First-principles data

## monoclinic HfO2 (-111) surface after fluorination (18.3 × 10¹⁴ F atoms/cm²), surface O atom (bonded to 3 Hf; 3.2 Å below the adsorbate-free surface's top heavy atom) beside intact adsorbed AlMe2(OiPr), surface coverage 0.76 nm⁻²
r2SCAN ΔSCF on r2SCAN+rVV10 geometries results
remark: its lab check passed, but had no case like this; the surface is metastable, as it has a lower form; a bond of the surface opens
core-level O 1s binding energy (from the vacuum level of the adsorbate-free surface, calibrated to one measured line): 537.62 eV
core-level O 1s binding-energy shift (relative to the substrate's own line): -0.22 eV
initial-state part of the O 1s shift (relative to the substrate's own line): -0.22 eV
final-state (screening) part of the O 1s shift (relative to the substrate's own line): 0.00 eV

## (0001)-oriented α-Al2O3 with its surface hydroxylated to 15.3 bridging OH per nm², surface O atom (bonded to H and 2 Al, and to Al of the adsorbate; donating 2 H bonds to O; 0.2 Å above the adsorbate-free surface's top heavy atom) beside intact adsorbed Al(iBu)3, surface coverage 0.73 nm⁻²
r2SCAN ΔSCF on r2SCAN+rVV10 geometries results
remark: its lab check passed, but had no case like this
core-level O 1s binding energy (from the vacuum level of the adsorbate-free surface, calibrated to one measured line): 536.27 eV
core-level O 1s binding-energy shift (relative to the substrate's own line): 2.03 eV
initial-state part of the O 1s shift (relative to the substrate's own line): 1.69 eV
final-state (screening) part of the O 1s shift (relative to the substrate's own line): 0.34 eV

## (101) surface of α-cristobalite SiO2 with OCH3 at a coverage of 4.9 nm⁻², surface O atom (bonded to C and Si, and to Al of the adsorbate; 0.9 Å below the adsorbate-free surface's top heavy atom) beside reacted AlMe2Cl (split into CH3AlCl (on O) and C2H6 (with CH3 from the slab, with no bond to the surface)), surface coverage 0.61 nm⁻²
PBEsol ΔSCF on r2SCAN+rVV10 geometries results
remark: its lab check passed, but had no case like this; other products may be lower
core-level O 1s binding energy (from the vacuum level of the adsorbate-free surface, calibrated to one measured line): 538.50 eV
core-level O 1s binding-energy shift (relative to the substrate's own line): 1.64 eV

## hydroxylated monoclinic ZrO2(-111) surface (4.5 bridging OH/nm²), surface O atom (bonded to 3 Zr, and to Hf of the adsorbate; 1.3 Å below the adsorbate-free surface's top heavy atom) beside the adsorbed product of the step O-H* + O-HfCl3* → (O)2HfCl2* + HCl (earlier: HfCl4 binds at O-H and loses Cl as HCl), surface coverage 0.75 nm⁻²
r2SCAN ΔSCF on r2SCAN+rVV10 geometries results
remark: its lab check passed, but had no case like this; the product may have lower forms
core-level O 1s binding energy (from the vacuum level of the adsorbate-free surface, calibrated to one measured line): 534.21 eV
core-level O 1s binding-energy shift (relative to the substrate's own line): -0.45 eV
initial-state part of the O 1s shift (relative to the substrate's own line): -0.51 eV
final-state (screening) part of the O 1s shift (relative to the substrate's own line): 0.06 eV

## hydroxylated MgO(111), with 13.1 bridging OH per nm², surface O atom (bonded to H and Mg, and to Si of the adsorbate; donating an H bond to O; 0.7 Å above the adsorbate-free surface's top heavy atom) beside intact adsorbed SiH2Cl2, coverage 1.09 per nm²
HSE06 ΔSCF on r2SCAN+rVV10 geometries results
remark: its lab check passed, but had no case like this; at best metastable, as a reacted form is lower; a bond of the surface opens
core-level O 1s binding energy (from the vacuum level of the adsorbate-free surface, calibrated to one measured line): 535.36 eV
core-level O 1s binding-energy shift (relative to the substrate's own line): 3.28 eV

## hydroxylated wurtzite ZnO(10-10) with 3.0 terminal OH, 3.0 bridging OH and 3.0 H2O per nm², surface O atom (bonded to H and 3 Zn; donating an H bond to O; 1.6 Å below the adsorbate-free surface's top heavy atom) beside reacted MoF6 (turned into F6MoO (with O from the slab, on Zn)), surface coverage 0.75 nm⁻²
HSE06 ΔSCF on r2SCAN+rVV10 geometries results
remark: its lab check passed, but had no case like this; other products may be lower
core-level O 1s binding energy (from the vacuum level of the adsorbate-free surface, calibrated to one measured line): 537.19 eV
core-level O 1s binding-energy shift (relative to the substrate's own line): 2.24 eV

## bare hexagonal La2O3(0001), surface O atom (bonded to 3 La, and to C of the adsorbate; 0.4 Å above the adsorbate-free surface's top heavy atom) beside intact adsorbed acetylacetone (enol), coverage 0.83 per nm²
r2SCAN ΔSCF on r2SCAN+rVV10 geometries results
remark: its lab check passed, but had no case like this; at best metastable, as a reacted form is lower; a little less sure, as it converged slowly
core-level O 1s binding energy (from the vacuum level of the adsorbate-free surface, calibrated to one measured line): 535.17 eV